DFT results

When TiWSi4 in Amm2 is calculated with SevenNet-0 (machine-learned potential) (remark: without LO-TO splitting), the highest phonon wavenumber at q = 0 (without LO–TO splitting) is 355 1/cm. We ran PBE on Cr4MnSi3 in I4/mcm and found that its formation energy from the elements is -0.19 eV per atom.